LAK run on ordered Ge₀.₈Si₀.₂ (#2), neutral Si-on-Ge antisite (SiGe) (site 4 of 4), 30-atom cell finished: calculated largest gap near EF = 0.914 eV, calculated ε(lowest unoccupied) − ε(highest occupied) = 0.914 eV [observed: undoped Ge0.8Si0.2 (alloy, Fd-3m): band gap 0.86 eV (single crystal)]
DFT-LDA run on Fe-Co compound FeCo (#221) finished: calculated band gap Eg = 0.00 eV [observed: FeCo (phase not stated): band gap 0 eV (metallic, no gap)]